{"formula": "Al6C3N2", "sg": "R-3m", "xc": "r2SCAN+rVV10", "theoretical density [g cm⁻³]": 3.16, "E_hull (compound itself excluded from the hull) [meV/atom]": 56, "atomization energy per atom [eV per atom]": 5.71, "measured": "density 3.076 g/cm³ (X-ray density, X-ray diffraction)"}
{"formula": "Ga2 Mg1 Zn1", "sg": "P4/mmm", "xc": "r2SCAN", "theoretical density [g cm⁻³]": 5.64, "E_hull (compound itself excluded from the hull) [meV/atom]": 80, "atomization energy per atom [eV per atom]": 2.26, "N(EF) [per eV per atom]": 0.31}
{"formula": "Hg1 N1 Sr3", "sg": "Pm-3m", "xc": "r2SCAN", "theoretical density [g cm⁻³]": 5.52, "E_hull (compound itself excluded from the hull) [meV/atom]": 30, "atomization energy per atom [eV per atom]": 2.74, "N(EF) [per eV per atom]": 0.05}
{"formula": "O6 Sc1 V2", "sg": "P1", "xc": "r2SCAN+U", "theoretical density [g cm⁻³]": 4.17, "E_hull (compound itself excluded from the hull) [meV/atom]": 81}